Calculated properties

compound; system; method; remark; result
α-cristobalite SiO2(101) with 4.9 Q3 silanols (single Si-OH) per nm²; "reaction O-SiMe3* + O → O-SiMe2(CH2)* + OH (hydrogen abstraction by a radical; following O-H* + SiMe3(NMe2) → O-SiMe3* + HNMe2; the grafted Si is bonded to one O of the surface), surface supercell of 1.63 nm²"; transition-state theory on ωB97M-V//r²SCAN+rVV10; not checked against measurements; "log₁₀ of the rate of crossing the barrier from the gas, per free site, in s⁻¹, at p = 1 Torr and T = 100 °C 2.1; log₁₀ of the rate of crossing the barrier from the gas, per free site, in s⁻¹, at p = 1 Torr and T = 200 °C 2.7; log₁₀ of the rate of crossing the barrier from the gas, per free site, in s⁻¹, at p = 1 Torr and T = 300 °C 3.1; log₁₀ of the rate of crossing the barrier from the gas, per free site, in s⁻¹, at p = 1 Torr and T = 400 °C 3.4"
bare GaN(10-10); etch step CH2F2(g) → CH2F (on 1 N) + F (on 1 Ga) (CH2F2 breaking its C-F bond), 0.99 nm² cell; transition-state theory on RPBE//r²SCAN+rVV10; not checked against measurements; "base-10 logarithm of the reaction rate in s⁻¹ per unoccupied site, starting from the gaseous reactant at 1 Torr and 25 °C -19.6; base-10 logarithm of the reaction rate in s⁻¹ per unoccupied site, starting from the gaseous reactant at 1 Torr and 250 °C -10.3; base-10 logarithm of the reaction rate in s⁻¹ per unoccupied site, starting from the gaseous reactant at 1 Torr and 600 °C -5.1"
Si(100)(2×1) with two Cl atoms per dimer (one on each Si); "etch step (*Ge)2(*GeCl)SiCl + HCl(g) → (*Ge)(*GeCl)SiCl2 + *GeH (HCl breaking the Si-Ge back bond; Ge in place of three of the site's Si neighbours), in-plane cell area of 1.18 nm²"; transition-state theory on r²SCAN+rVV10; "this method missed its lab check on barriers; a higher saddle may lie on the way"; "base-10 logarithm of the reaction rate in s⁻¹ per unoccupied site, starting from the gaseous reactant at 1 Torr and 25 °C -23.0; base-10 logarithm of the reaction rate in s⁻¹ per unoccupied site, starting from the gaseous reactant at 1 Torr and 250 °C -11.9; base-10 logarithm of the reaction rate in s⁻¹ per unoccupied site, starting from the gaseous reactant at 1 Torr and 600 °C -5.9; log10 of the rate constant in s⁻¹ for reaction from the adsorbed state at 25 °C -17.0; log10 of the rate constant in s⁻¹ for reaction from the adsorbed state at 250 °C -4.9"
NiCl2(10-14); ligand transfer Cl* + HI → I* + HCl, which hands I to a top Ni atom (originally bonded to 5 Cl), 1.44 nm² cell; transition-state theory on RPBE//r²SCAN+rVV10; "r2SCAN+rVV10 missed its lab check on barriers; the saddle may be that of another motion"; "log10 of the rate per vacant site in s⁻¹ for barrier crossing from the gas phase, 1 Torr and 150 °C -5.0; log10 of the rate per vacant site in s⁻¹ for barrier crossing from the gas phase, 1 Torr and 250 °C -3.6; log10 of the rate per vacant site in s⁻¹ for barrier crossing from the gas phase, 1 Torr and 350 °C -2.7"
(100) crystal plane of beta-phase ZrF4, as a surface; ligand transfer F* + GeCl4 → Cl* + GeFCl3, which hands Cl to a top Zr atom (originally bonded to 6 F), cell area 1.54 nm²; transition-state theory on rev-vdW-DF2//r²SCAN+rVV10; "r2SCAN+rVV10 missed its lab check on barriers; the products lie above the transition state"; "log10 of the rate per vacant site in s⁻¹ for barrier crossing from the gas phase, 1 Torr and 150 °C -4.4; log10 of the rate per vacant site in s⁻¹ for barrier crossing from the gas phase, 1 Torr and 250 °C -3.6; log10 of the rate per vacant site in s⁻¹ for barrier crossing from the gas phase, 1 Torr and 350 °C -2.9; log10 of the rate constant (s⁻¹) from the adsorbed state at 150 °C 3.6; log10 of the rate constant (s⁻¹) from the adsorbed state at 250 °C 5.1; log10 of the rate constant (s⁻¹) from the adsorbed state at 350 °C 6.2"
OH-terminated amorphous Ta2O5 (4.7 OH/nm²); "reaction O-Hf(C5H5)(NMe2)2* + H2O → O-Hf(C5H5)(NMe2)(OH)* + HNMe2 (co-reactant's ligand exchange; following O-H* + HfCp(NMe2)3 → O-Hf(C5H5)(NMe2)2* + HNMe2; the grafted Hf is bonded to one O of the surface), surface supercell of 1.27 nm²"; transition-state theory on ωB97M-V//r²SCAN+rVV10; "r2SCAN+rVV10 missed its lab check on barriers; a higher saddle may lie on the way; a lower path may exist; one patch of a glass that a learned potential made; the barrier may be largely the molecule's release from another site; the products lie above the transition state"; "log₁₀ of the rate of crossing the barrier from the gas, per free site, in s⁻¹, at p = 1 Torr and T = 100 °C 3.4; log₁₀ of the rate of crossing the barrier from the gas, per free site, in s⁻¹, at p = 1 Torr and T = 200 °C 3.0; log₁₀ of the rate of crossing the barrier from the gas, per free site, in s⁻¹, at p = 1 Torr and T = 300 °C 2.7; log₁₀ of the rate of crossing the barrier from the gas, per free site, in s⁻¹, at p = 1 Torr and T = 400 °C 2.5; log10 of the rate constant in s⁻¹ from the adsorbed state at 100 °C 4.3; log10 of the rate constant in s⁻¹ from the adsorbed state at 200 °C 6.0"
Cl-terminated Ge(111) (one Cl per surface Ge atom); etch step (*Ge)3GeCl + H2O(g) → (*Ge)3Ge(OH) + HCl(g) (H2O replacing Cl), in-plane cell area of 1.25 nm²; transition-state theory on r²SCAN+rVV10; this method missed its lab check on barriers; "base-10 logarithm of the reaction rate in s⁻¹ per unoccupied site, starting from the gaseous reactant at 1 Torr and 25 °C -9.4; base-10 logarithm of the reaction rate in s⁻¹ per unoccupied site, starting from the gaseous reactant at 1 Torr and 250 °C -4.8; base-10 logarithm of the reaction rate in s⁻¹ per unoccupied site, starting from the gaseous reactant at 1 Torr and 600 °C -2.2; log10 of the rate constant in s⁻¹ for reaction from the adsorbed state at 25 °C -3.4"
β-Si3N4(0001) with surface group densities of 6.0 nm⁻² for NH2 and 6.0 nm⁻² for NH; "etch step (*N)2(*NH)SiF + H2O(g) → (*N)2SiF(OH)···*NH2 (H2O adding across the Si-N back bond (to *NH); biaxially strained by -2%), in-plane cell area of 1.44 nm²"; transition-state theory on r²SCAN+rVV10; this method missed its lab check on barriers; "base-10 logarithm of the reaction rate in s⁻¹ per unoccupied site, starting from the gaseous reactant at 1 Torr and 25 °C -19.9; base-10 logarithm of the reaction rate in s⁻¹ per unoccupied site, starting from the gaseous reactant at 1 Torr and 250 °C -10.8; base-10 logarithm of the reaction rate in s⁻¹ per unoccupied site, starting from the gaseous reactant at 1 Torr and 600 °C -5.8; log10 of the rate constant in s⁻¹ for reaction from the adsorbed state at 25 °C -17.1; log10 of the rate constant in s⁻¹ for reaction from the adsorbed state at 250 °C -5.2; log10 of the rate constant in s⁻¹ for reaction from the adsorbed state at 600 °C 1.1"
4H-SiC(0001) with bilayer-height steps and H termination away from the reaction site; "reaction C2H2(g) → C2H2* (addition to dangling bonds; one C atom bonds to each site) at an atom of a step's edge and a top atom bonded to it (bare C and bare Si), surface supercell of 2.62 nm²"; transition-state theory on r²SCAN+rVV10; this method missed its lab check on barriers; "log₁₀ of the rate of crossing the barrier from the gas, per free site, in s⁻¹, at p = 1 Torr and T = 1100 °C 4.6; log₁₀ of the rate of crossing the barrier from the gas, per free site, in s⁻¹, at p = 1 Torr and T = 1350 °C 4.4; log₁₀ of the rate of crossing the barrier from the gas, per free site, in s⁻¹, at p = 1 Torr and T = 1600 °C 4.3; log10 of the rate constant in s⁻¹ from the adsorbed state at 1100 °C 12.1; log10 of the rate constant in s⁻¹ from the adsorbed state at 1350 °C 12.1; log10 of the rate constant in s⁻¹ from the adsorbed state at 1600 °C 12.1"
bare rhenium (0001) facet; etch step CH3Cl(g) → CH3 (on 3 Re) + Cl (on 3 Re) (CH3Cl breaking its C-Cl bond), cell area 1.05 nm²; transition-state theory on RPBE//r²SCAN+rVV10; "not checked against measurements; its electronic state is in doubt"; "log10 of the rate per vacant site in s⁻¹ for barrier crossing from the gas phase, 1 Torr and 250 °C -2.2; log10 of the rate per vacant site in s⁻¹ for barrier crossing from the gas phase, 1 Torr and 600 °C 0.2"
2×1-reconstructed clean Si(001); "reaction NH3(g) → NH2* + H* (dissociative adsorption; NH2 goes to the Si atom and H to the Ge atom) at neighbouring atoms of two dimers in one row (bare Si and bare Ge), surface supercell of 2.36 nm²"; transition-state theory on RPBE//r²SCAN+rVV10; "r2SCAN+rVV10 missed its lab check on barriers; a state with two lone dangling bonds may have a lower, spin-polarized form"; "log₁₀ of the rate of crossing the barrier from the gas, per free site, in s⁻¹, at p = 1 Torr and T = 600 °C 1.7; log₁₀ of the rate of crossing the barrier from the gas, per free site, in s⁻¹, at p = 1 Torr and T = 800 °C 1.8; log₁₀ of the rate of crossing the barrier from the gas, per free site, in s⁻¹, at p = 1 Torr and T = 1000 °C 1.9"
fluorinated (0001)-oriented alpha-phase Al2O3, fluorine areal density 15.3×10¹⁴ cm⁻²; ligand transfer F* + SiCl3(CH3) → Cl* + SiFCl2(CH3), which hands Cl to a top Al atom (originally bonded to 3 O and 3 F), cell area 1.37 nm²; transition-state theory on r²SCAN+rVV10; "this method missed its lab check on barriers; a higher saddle may lie on the way; a surface atom is also pulled from its site"; "log10 of the rate per vacant site in s⁻¹ for barrier crossing from the gas phase, 1 Torr and 150 °C -32.0; log10 of the rate per vacant site in s⁻¹ for barrier crossing from the gas phase, 1 Torr and 250 °C -25.6; log10 of the rate per vacant site in s⁻¹ for barrier crossing from the gas phase, 1 Torr and 350 °C -21.2; log10 of the rate constant (s⁻¹) from the adsorbed state at 150 °C -24.0; log10 of the rate constant (s⁻¹) from the adsorbed state at 250 °C -17.1; log10 of the rate constant (s⁻¹) from the adsorbed state at 350 °C -12.3"